[WC] Ta3S4 [P63/m, No. 176], Cl substitutional on S (ClS) (6-fold site), 1 out of 16: mean density of states in a window of roughly ±0.4 eV centred on EF = 0.371 states/eV per atom
[r²SCAN+SOC] Ir3Ge [I4/mcm, No. 140], Ru substitutional on Ir (RuIr) (12-fold site), 4.17% Ru doping: mean density of states in a window of roughly ±0.4 eV centred on EF = 0.624 states/eV per atom
[PBEsol] AlMg5Ca6 [C2/m, No. 12]: mean density of states in a window of roughly ±0.4 eV centred on EF = 0.746 states/eV per atom
[PBEsol] Zr5Si3 [Fmmm, No. 69], Al substitutional on Si (AlSi) (9-fold site), 1 out of 12: mean density of states in a window of roughly ±0.4 eV centred on EF = 0.940 states/eV per atom
[r2SCAN] Sn5Ag [Fmmm, No. 69], neutral vacant Sn site (VSn) (13-fold site), 24-atom supercell (remark: doubtful: it relaxed to a cell whose proportions differ from the given one's by over 8%): mean density of states in a window of roughly ±0.4 eV centred on EF = 0.426 states/eV per atom
[r2SCAN] Fe3Mn [P63/mmc, No. 194], Ru substitutional on Fe (RuFe), 1 out of 18 (remark: doubtful: the cells may differ in a second way, such as a distortion that only some of them made, so their differences needn't come from the stated change): mean density of states in a window of roughly ±0.4 eV centred on EF = 0.727 states/eV per atom, spin polarization around the Fermi energy = -49.72 %
[optB88-vdW] LaPtInGa2 [P4/nmm], neutral Pt-on-La antisite, 30-atom cell: mean density of states in a window of roughly ±0.4 eV centred on EF = 0.449 states/eV per atom
[HSE06] WSeTe, Ga substituting for W in a sheet, 12.5% Ga: mean density of states in a window of roughly ±0.4 eV centred on EF = 0.144 states/eV per atom
[HISS] AgRhMg6 [C2/m, No. 12], Au substitutional on Mg (AuMg) (13-fold site), 1 out of 24: mean density of states in a window of roughly ±0.4 eV centred on EF = 0.281 states/eV per atom
[SG4] Al4Ni2MoTi [Pmm2, No. 25], neutral vacant Al site (VAl) (next to 6 Al, 2 Mo, 2 Ni and 2 Ti), 32-atom supercell: mean density of states in a window of roughly ±0.4 eV centred on EF = 0.697 states/eV per atom
[LDA] CuNi2Co4 [P3m1, No. 156]: mean density of states in a window of roughly ±0.4 eV centred on EF = 1.130 states/eV per atom, spin polarization around the Fermi energy = -43.78 %, maximum spin magnetic moment on a single atom = 1.570 Bohr magnetons
[vdW-DF2] Co3RuGe3Si [R3, No. 146]: mean density of states in a window of roughly ±0.4 eV centred on EF = 0.607 states/eV per atom, spin polarization around the Fermi energy = -19.22 %, maximum spin magnetic moment on a single atom = 0.279 Bohr magnetons